Simulation summary

* gas-phase reaction SiH3(CF3) → SiH2(CF3) + H: a collision-limit estimate on r2SCAN-D4//PBE0-D3(BJ) (remark: not checked against measurements) log₁₀ of the upper-bound high-pressure-limit rate coefficient in s⁻¹ at 200 °C -23.6, log₁₀ of the upper-bound high-pressure-limit rate coefficient in s⁻¹ at 300 °C -16.5, log₁₀ of the upper-bound high-pressure-limit rate coefficient in s⁻¹ at 400 °C -11.4
* Al-doped polar orthorhombic HfO2 (Pca2₁) with Al on 12.5% of cation sites and charge-compensating vacancies on 3.12% of O sites, (111) film with εxx = εyy = -2% in the film plane, one quasirandom Hf28Al4O62 supercell, monodomain, index 1 for the long axis, index 3 for the polarization direction relative to fluorite: DFT-LDA (remark: not checked against measurements; a more distorted form of the stress-free polar phase is lower) substrate-clamped piezoelectric constant d33,f in the out-of-plane direction -3.14 pm/V
* three-coordinated Si dangling-bond site (all three neighbours O) near the interface of SiO2 on a Si(111) substrate, interface model 2, 1.2 Å deep in a-SiO2, measured from interface 1: HISS (remark: one site in one model; one charge is only metastable; a nearby site is lower; a lower state of another sort isn't counted; the same calculation in HSE06 missed its lab check) ε(0/-1) − E_VBM, Si 1.96 eV
* amorphous InGaZnO4, Zn atom (bonded to 3 O and 1 H; to 4 O without the defect; 1.88 Å from the defect) at an O vacancy holding one H (charge +1; as H on metal; the missing O was bonded to 1 In and 3 Zn; nearest metals Zn at 1.9 Å, Zn at 2.0 Å, In at 2.0 Å, Zn at 2.8 Å and Zn at 3.3 Å): r2SCAN meta-GGA (remark: such values missed their lab check; a learned potential made the glass; includes a lasting rearrangement of the glass) ⁶⁷Zn quadrupole coupling constant (C_Q) -23.0 MHz, EFG asymmetry parameter η 0.83
* a free-standing (101) film of 8 cation layers cut from tetragonal (P42/nmc) HfO2, indexed on a 3.6 × 3.6 × 5.2 Å cell, with 4 × (O replaced by 2 F) on each face per 45 Å² cell: one-shot HSE06 on r2SCAN+rVV10 orbitals and geometries (remark: this method missed its lab check; it may have no barrier to the lower form; only metastable; the k-mesh can miss a band edge) IE from the bulk valence band edge (higher-E_vac face) 8.97 eV, ionisation energy from the bulk band edge (face with the lower vacuum level) 8.81 eV
* N2 as a molecular interstitial in an amorphous oxide with cation composition In:Zn = 1:2, adjacent to a void, where the charge 0 state is an N2 molecule with no metal bound to either N, Fermi energy at the conduction band edge, relative to gaseous N2: r2SCAN meta-GGA (remark: a learned potential made the glass; not checked against measurements; without dispersion; one site in one model) E_f (q = 0) 1.18 eV
* hcp Ru in P6_3/mmc, substitutional Ga dopant (GaRu): DFT (PBEsol) (remark: this method missed its lab check) ΔEf at a hydrostatic volume change ΔV/V0 = -1.5% 25 meV, ΔEf at a hydrostatic volume change ΔV/V0 = +1.5% -30 meV, strain-induced change in formation energy, (001) biaxial strain of -2% -30 meV, strain-induced change in formation energy, (001) biaxial strain of +2% -25 meV, strain-induced shift in formation energy, uniaxial stress along [100], ε = -1% -6 meV, strain-induced shift in formation energy, uniaxial stress along [100], ε = +1% -3 meV
* H-covered 2×2 GaP(001) surface, neutral As atom on P's site, one H adsorbed on each dimer, 1.18 nm² slab cell: RPBE//r2SCAN+rVV10 (remark: r2SCAN+rVV10 missed its lab check) segregation energy from the ninth atomic layer to the top atomic layer (a covered site) (negative if favourable) 0.09 eV, segregation energy from the ninth atomic layer to the top atomic layer (a threefold site next to one anion) (negative if favourable) -0.31 eV, segregation energy from the ninth atomic layer to the third atomic layer (negative if favourable) -0.16 eV, segregation energy from the ninth atomic layer to the fifth atomic layer (negative if favourable) -0.01 eV, segregation energy from the ninth atomic layer to the seventh atomic layer (negative if favourable) -0.03 eV